Cd₂O₈V₃ (C2/m, #12) by SCAN+rVV10 (remark: doubtful: it includes the strain energy of another functional's geometry) => formation energy -2.31 eV/atom
Ni₅Rh₄ (I4/mmm, #139) by rMS-RPBEl (remark: doubtful: it includes the strain energy of another functional's geometry) => formation energy 0.04 eV/atom
Ag₂BaS₂SeTeTi (P1, #1) by SevenNet-l3i5 (machine-learned potential) => formation energy -0.97 eV/atom
KAu2PSe4 (I222) by DFT (PBEsol) => formation energy -0.31 eV/atom